ZrMnSb (space group P4/nmm) / r2SCAN / energy of formation -0.52 eV/atom
(011)-oriented Sc$_3$Mn$_2$Ga$_6$ surface (space group Pnma) / r2SCAN / adsorption energy of whole NH3 in r2SCAN -1.24 eV
NbS (niobium monosulfide) (space group P$\bar{6}$m2) / r2SCAN / density 6.64 g/cm³ / energy above competing phases 83 meV/atom / cohesive energy 5.76 eV/atom / states at Fermi level 0.63 per eV per atom
Ho$_4$Zr$_3$O$_{12}$ (space group P$\bar{1}$) / r2SCAN (remark: 4f moments left out) / net moment 0.00 μB/atom
(10$\bar{1}$0)-oriented C14 Laves phase YTc$_2$ surface / r²SCAN+rVV10 / surface energy 2.02 J/m2
Th(TeO$_3$)$_2$ (thorium tellurite) (space group P2$_1$/c), (10$\bar{1}$) slab / r2SCAN / surface energy 0.53 J/m2
CuMg$_2$InSe$_4$ (space group I$\bar{4}$2m) / HSE06 / calculated band gap 1.90 eV
Na$_3$GdI$_6$ (space group C2) / HSE06 / calculated least direct gap 4.09 eV
Rb$_2$MnO$_4$ (rubidium manganate) (space group Pnma), (001) slab / RPBE (remark: relaxed again to a c axis 6% longer than its try's) / adsorption energy of H by RPBE -0.55 eV
LiBC (lithium borocarbide) (space group P6$_3$/mmc) / HSE06 / calculated least direct gap 1.95 eV / density 2.19 g/cm³ / energy above competing phases -96 meV/atom
Sc$_6$Rh$_7$Al$_{16}$ (space group Fm$\bar{3}$m) / r²SCAN+rVV10 / bulk modulus 141 GPa
Y2InSe (space group P63/mmc) / r2SCAN / energy of formation -1.27 eV/atom
(01$\bar{1}$8)-oriented DySbTe$_3$ surface (space group R3m) / r²SCAN+rVV10 / surface energy 0.47 J/m2
CuCdGaSe3 (space group Cm) / HSE06 / net moment 0.00 μB/atom
CaGaP (space group Pnma), (011) surface / r²SCAN+rVV10 / surface energy 0.96 J/m2
Gd2SnO5 (space group Pnma), (210) surface / r2SCAN / surface energy 0.89 J/m2
chalcopyrite lithium aluminum telluride, neutral Al-site vacancy / r²SCAN+rVV10 / change of the net moment by a vacancy 1 μB
paraelectric lithium niobate (space group R$\bar{3}$c) / r²SCAN+rVV10, averaged at 300 K / mean hole mass 2.61 mₑ
orthorhombic lanthanum yttrium oxide (space group Pnma) / derived from a search for surface states (r²SCAN) (remark: may differ on a face or cut of like energy) / share of the crystal's semilocal gap that the face keeps 72 %
L21 Pd$_2$ZrSn / r2SCAN / volume 17.9 Å³/atom
InGa$_2$N$_3$ (space group Cmc2$_1$) / r2SCAN / density 6.50 g/cm³ / energy above competing phases 12 meV/atom / cohesive energy 4.20 eV/atom
PtGaSn (space group P4/nmm) / r²SCAN+rVV10 / volume 19.8 Å³/atom
Pd4Te (space group Fdd2) / r2SCAN / density 11.09 g/cm³ / energy above competing phases 49 meV/atom / cohesive energy 3.92 eV/atom / states at Fermi level 0.65 per eV per atom; vs observed: Pd4Te (primitive cubic): density 11.4 g/cm³ (pycnometry)
Li$_2$HfO$_3$ (lithium hafnate) (space group C2/c), (110) slab / r²SCAN+rVV10 (remark: from the mean of two faces 1.1 eV apart) / semilocal electron affinity 1.23 eV / semilocal ionisation energy 6.12 eV
Pt$_7$Ag (space group Fm$\bar{3}$m) / r2SCAN / volume 15.4 Å³/atom
NaGdTiO$_4$ (space group Pbcm) / r²SCAN+U+rVV10 / net moment 0.00 μB/atom
Pb$_5$Zr$_3$Ti$_2$O$_{15}$ (PZT 60/40) (space group Cm) / HSE06 / energy of formation -2.46 eV/atom
LaIrO4 (space group P21/c), (100) surface / r2SCAN / adsorption energy of whole H2 in r2SCAN -0.09 eV
Cu2ZnGeTeS3 (space group Cm) / r²SCAN+rVV10 / net moment 0.00 μB/atom
SrLaMnSbO6 (space group Pc) / r²SCAN+U / bulk modulus 143 GPa
LuAuAl (space group P$\bar{6}$2m) / r2SCAN / volume 19.8 Å³/atom
AuSi15C16 (space group Cm) / r2SCAN / largest atomic moment 0.38 μB / magnetisation 0.00 T / lead of parallel spins over the best other order -23 meV per magnetic atom